First-principles data

Task: estimate the r2SCAN+rVV10 result for VW3Se8 (P-6m2) (at T = 600 K).
Answer: frequency below which heat is carried in 100 nm grains (50%) 78 cm-1 and frequency below which heat is carried in 100 nm grains (90%) 122 cm-1

Task: estimate the DFT-r2SCAN result for ZnScAlO4 (Imma) (at T = 600 K).
Answer: frequency below which heat is carried in 100 nm grains (50%) 102 cm-1 and frequency below which heat is carried in 100 nm grains (90%) 278 cm-1

Q: What does r2SCAN+rVV10 give for In5As3Se3 (Pmm2) (at T = 300 K)?
A: The frequency below which heat is carried in 100 nm grains (50%) is 46 cm-1 and the frequency below which heat is carried in 100 nm grains (90%) is 118 cm-1.

Q: What does DFT-r2SCAN give for SrRu3O9 (P21/m) (at 300 K)?
A: The frequency below which heat is carried in 100 nm grains (50%) is 93 cm-1 and the frequency below which heat is carried in 100 nm grains (90%) is 227 cm-1.

Q: What does DFT-r2SCAN give for Li2CoGeS4 (Pc) (at T = 600 K)?
A: The frequency below which heat is carried in 100 nm grains (50%) is 59 cm-1 and the frequency below which heat is carried in 100 nm grains (90%) is 128 cm-1.

Task: estimate the r2SCAN+rVV10 result for BiIn2S4 (P4/nnc) (at T = 600 K).
Answer: frequency below which heat is carried in 100 nm grains (50%) 42 cm-1 and frequency below which heat is carried in 100 nm grains (90%) 110 cm-1

Task: estimate the DFT-r2SCAN result for TmNbO4 (C2/c) (at 300 K).
Answer: frequency below which heat is carried in 100 nm grains (50%) 85 cm-1 and frequency below which heat is carried in 100 nm grains (90%) 366 cm-1

Task: estimate the DFT-r2SCAN result for CuSeO4 (cupric selenate) (P2_1/m) (at T = 300 K).
Answer: frequency below which heat is carried in 100 nm grains (50%) 75 cm-1 and frequency below which heat is carried in 100 nm grains (90%) 255 cm-1

Q: What does DFT-r2SCAN give for Y2VO4(PO4) (I-4m2) (at T = 600 K)?
A: The frequency below which heat is carried in 100 nm grains (50%) is 89 cm-1 and the frequency below which heat is carried in 100 nm grains (90%) is 210 cm-1.

Q: What does DFT-r2SCAN give for Sr6GeO8 (Fm-3m) (at T = 300 K)?
A: The frequency below which heat is carried in 100 nm grains (50%) is 71 cm-1 and the frequency below which heat is carried in 100 nm grains (90%) is 213 cm-1.

Q: What does DFT-r2SCAN give for AgZnGaS3 (Cm) (at 600 K)?
A: The frequency below which heat is carried in 100 nm grains (50%) is 49 cm-1 and the frequency below which heat is carried in 100 nm grains (90%) is 134 cm-1.

Q: What does DFT-r2SCAN give for alpha-NaFeO2-type SrHfN2 (at T = 300 K)?
A: The frequency below which heat is carried in 100 nm grains (50%) is 122 cm-1 and the frequency below which heat is carried in 100 nm grains (90%) is 246 cm-1.

Task: estimate the r2SCAN+U result for Ni2MnSnO6 (R3) (at T = 300 K).
Answer: frequency below which heat is carried in 100 nm grains (50%) 102 cm-1 and frequency below which heat is carried in 100 nm grains (90%) 224 cm-1

Q: What does r2SCAN+rVV10 give for MgTe (P63/m) (at 300 K)?
A: The frequency below which heat is carried in 100 nm grains (50%) is 38 cm-1 and the frequency below which heat is carried in 100 nm grains (90%) is 108 cm-1.

Task: estimate the r2SCAN+rVV10 result for SbAsP2 (Cm) (at 600 K).
Answer: frequency below which heat is carried in 100 nm grains (50%) 58 cm-1 and frequency below which heat is carried in 100 nm grains (90%) 132 cm-1

Task: estimate the DFT-r2SCAN result for AlCmO3 (R-3c) (at T = 600 K).
Answer: frequency below which heat is carried in 100 nm grains (50%) 252 cm-1 and frequency below which heat is carried in 100 nm grains (90%) 568 cm-1